First-principles data

crystal & symmetry & case & functional & remark & γ_surf [J/m2] \\
\hline
strontium niobium oxide (Sr7Nb2O12) & P2/c, #13 & (010) surface plane & DFT (r2SCAN) & - & 0.85 \\
scandium carbide (Sc3C2) & C2/m, #12 & (310) surface plane & DFT (r2SCAN) & - & 1.18 \\
Fe5NiAl4 & R3m & (10-17) surface & DFT (r2SCAN) & - & 2.04 \\
tungsten nitride (WN2) & Fd-3m, #227 & (100) surface plane & r2SCAN+rVV10 & - & 1.13 \\
yttrium silver antimonide (Y5Ag2Sb2) & Cmce, #64 & (001) surface plane & r2SCAN+rVV10 & perhaps lowered by a distortion & 1.12 \\
TlDy15O23(O2) & P1, #1 & (3-11) surface plane & DFT (r2SCAN) & may be polar & 1.14 \\
Sn2SbAs & R-3m & (0001) surface & r2SCAN+rVV10 & - & 0.36 \\
silver mercury cadmium telluride (AgHgCdTe3) & C2/m, #12 & (001) surface plane & DFT (r2SCAN) & - & 0.13 \\
silver chromium fluoride (AgCr2F7) & Pnma, #62 & (010) surface plane & DFT (r2SCAN) & may be polar & 1.21 \\
hafnium tantalum nitride (Hf9Ta7N24) & R-3, #148 & (0001) surface plane & DFT (r2SCAN) & - & 1.45 \\
LuSc2Ge3 & Cmcm & (010) surface & DFT (r2SCAN) & - & 1.09 \\
Ti2Ni4Pd5Al & P4/mmm & (001) surface, no spin & DFT-LDA & - & 2.39 \\
cesium calcium aluminum telluride (CsCaAlTe3) & Cmcm, #63 & (130) surface plane & r2SCAN+rVV10 & - & 0.30 \\
La-Pt-Au compound LaPt4Au & F-43m, #216 & (331) surface plane & DFT (r2SCAN) & - & 1.48 \\
ordered In0.5Al0.5Sb (100) surface & P-4m2, #115 & - & r2SCAN+rVV10 & - & 0.65 \\
Ti5Si3O & P63/mcm & (0001) surface & DFT (r2SCAN) & - & 2.15 \\
Y-Cu-Au compound YCu4Au & F-43m, #216 & (210) surface plane & DFT (r2SCAN) & - & 1.64 \\
sodium tin phosphide (NaSnP) & R3m, #160 & (11-20) surface plane & r2SCAN+rVV10 & - & 0.78 \\
nickel rhodium arsenide (Ni2Rh2As5) & P-6m2, #187 & (10-13) surface plane, no spin & DFT (r2SCAN) & - & 0.90 \\
strontium iridium tantalum oxide (Sr2IrTaO6) & P21/c, #14 & (112) surface plane & DFT (r2SCAN) & - & 1.61 \\
iridium tin antimonide (Ir4SnSb3) & Pmm2, #25 & (102) surface plane & DFT (r2SCAN) & - & 1.30 \\
lithium magnesium tin selenide (Li2MgSnSe4) & I-4, #82 & (100) surface plane & r2SCAN+rVV10 & - & 0.64 \\
AgScTe2 & P3m1 & (10-10) surface & r2SCAN+rVV10 & - & 0.46 \\
Ta6CN2 (10-10) surface & P-31m, #162 & - & DFT (PBEsol) & - & 3.19 \\